Computed values

[r²SCAN+U+rVV10] Fe3(H2PO4)(PO4)(OH)5·H2O [Cm]: angle away from parallel or antiparallel alignment for the spiral's nearest rotating spins = 72 deg
[r²SCAN+U+rVV10] Fe3(HPO4)2(OH)5·2H2O [P1, no. 1]: angle away from parallel or antiparallel alignment for the spiral's nearest rotating spins = 70 deg